wurtzite gallium(III) nitride [P63mc, No. 186], Mn-on-Ga substitution adjacent to interstitial Li, charge 0, spin 5/2, about Cs symmetry, nucleus: Ga with 4 N at 1.90 to 1.96 Å, 3.09 Å from the atom with the most spin, mean of 2 alike | HSE06 (remark: the isotropic part lacks core polarization) | isotropic hf interaction constant a of ⁶⁹Ga 10.3 MHz | b(⁶⁹Ga) (axial hf term, A∥ = a + 2b) 0.73 MHz
beta-gallium(III) oxide [C2/m, No. 12], N-on-O substitution adjacent to a Sn-on-Ga substitution, charge +1, spin 1/2, on the Ga site with 6 O at a mean 2.00 Å and the O site with 3 Ga at a mean 1.87 Å, about Cs symmetry, nucleus: Ga with 4 O at 1.82 to 1.89 Å, 3.46 Å from the atom with the most spin, mean of 2 alike | HSE06 (remark: the isotropic part lacks core polarization) | isotropic hf interaction constant a of ⁶⁹Ga -7.38 MHz | b(⁶⁹Ga) (axial hf term, A∥ = a + 2b) 0.35 MHz